DFT results

Compound; Functional; Remark; hop frequency per pathway in the easiest direction at 25 °C [s⁻¹]; hop frequency per pathway in the easiest direction at 100 °C [s⁻¹]; hop frequency per pathway in the easiest direction at 250 °C [s⁻¹]; hop frequency per pathway in the easiest direction at 400 °C [s⁻¹]
W/Cu(100) (single adatom, 1.5% biaxial compression); transition-state theory on PBEsol with r2SCAN+rVV10's prefactor; "not checked against measurements; functionals disagree on its spin"; 0.052; 29; 39000; 2.1e+06
isolated Rh adatom on Rh(111) with in-surface Pb at a concentration of 1/4 ML; transition-state theory on r2SCAN+rVV10 with PBEsol's prefactor; "not checked against measurements; the slab's magnetism may be an artefact; the added element's arrangement is assumed"; 150; 14000; 2.4e+06; 4.1e+07